Computed values

| compound | case | theory | remark | result |
|---|---|---|---|---|
| α-In2Se3-type In2S2Se QL, atomic order S-In-S-In-Se (bottom first) | the polar form is the one with its fourfold metal below, in a form with sixfold metals and the middle anion off-centre, on its own relaxed lattice | DFT-PBEsol | not checked against measurements | ΔE_tot w.r.t. the polar polymorph -16.09 meV per 5-atom cell |
| α-In2Se3-type In2Se2Te QL, atomic order Se-In-Se-In-Te (bottom first) | AbBaC polar variant clamped to the reference lattice, the reference being the polar form with tetrahedral metal at the bottom | r2SCAN+rVV10 | not checked against measurements; rough, as the gap is nearly or fully closed | ΔE_tot w.r.t. the polar polymorph 8.15 meV per 5-atom cell |
| α-In2Se3-type Al2Se2Te QL, atomic order Se-Al-Se-Al-Te (bottom first) | switched polar state on its own relaxed lattice, vs. the polar state with its 4-fold metal below | DFT (LDA) | not checked against measurements; the gap closes away from the polar form, so it's sensitive to the k-mesh | ΔE_tot w.r.t. the polar polymorph 81.70 meV per 5-atom cell |
| an α-In2Se3-type monolayer of Ga2Te3 | in a form with both metals fourfold, on its own relaxed lattice | DFT (LDA) | not checked against measurements; rough, as the gap is nearly or fully closed; the gap closes away from the polar form, so it's sensitive to the k-mesh; the polar form is unstable | ΔE_tot w.r.t. the polar polymorph -46.44 meV per 5-atom cell |
| Al2SSe2 monolayer, α-In2Se3 structure, sulfur-aluminum-selenium-aluminum-selenium from the bottom | reversed form, fourfold metal above, in the cell of the polar form with fourfold metal below | r2SCAN+rVV10 | not checked against measurements | ΔE_tot w.r.t. the polar polymorph 56.80 meV per 5-atom cell; electrostatic potential jump across the slab, top minus bottom vacuum 2.102 V |